AlClI(a) → AlCl(a) + I(a) on the Al-terminated (110) face of Al3Ti / rev-vdW-DF2 / aluminum-iodine distance in the activated complex (bond being broken): 3.30 angstrom / transition-state imaginary-mode wavenumber with immobile slab atoms, sign dropped: 27 cm-1 / Q_ads^TS (Bader, net): -0.82 e / ΔZPE‡ (forward): -0.01 eV
loss of one I atom from adsorbed Al(CH3)2ClI to the surface, forming Al(CH3)2Cl* and I*, on Al-terminated CuAl2(001) (θ phase) / rev-vdW-DF2 (remark: the saddle has no imaginary mode on a rigid slab) / aluminum-iodine distance in the activated complex (bond being broken): 3.17 angstrom / Q_ads^TS (Bader, net): -1.13 e / ΔZPE‡ (forward): -0.01 eV
iodine abstraction from adsorbed Al(Me-amd)I by the aluminum/scandium-terminated (111) face of Al3Sc to leave Al(Me-amd) and I on the surface, Me-amd: N,N'-dimethylacetamidinate / rev-vdW-DF2 / aluminum-iodine distance in the activated complex (bond being broken): 3.25 angstrom / transition-state imaginary-mode wavenumber with immobile slab atoms, sign dropped: 59 cm-1 / Q_ads^TS (Bader, net): -0.41 e / ΔZPE‡ (forward): -0.01 eV
AlF2I* → AlF2* + I* on Al/Ir-terminated IrAl(110) / rev-vdW-DF2 (remark: DFT didn't follow the whole path) / aluminum-iodine distance in the activated complex (bond being broken): 3.02 angstrom / transition-state imaginary-mode wavenumber with immobile slab atoms, sign dropped: 35 cm-1 / Q_ads^TS (Bader, net): 0.09 e / ΔZPE‡ (forward): -0.01 eV
Al(CH3)I2(a) → Al(CH3)I(a) + I(a) on the Al-terminated (110) face of Al3Ta / rev-vdW-DF2 / aluminum-iodine distance in the activated complex (bond being broken): 4.57 angstrom / transition-state imaginary-mode wavenumber with immobile slab atoms, sign dropped: 16 cm-1 / Q_ads^TS (Bader, net): -0.93 e / ΔZPE‡ (forward): -0.01 eV
reaction AlCpI* → Al(Cp)* + I* on Al-terminated γ-TiAl(110) / rev-vdW-DF2 / aluminum-iodine distance in the activated complex (bond being broken): 3.33 angstrom / transition-state imaginary-mode wavenumber with immobile slab atoms, sign dropped: 19 cm-1 / Q_ads^TS (Bader, net): -0.93 e / ΔZPE‡ (forward): 0.00 eV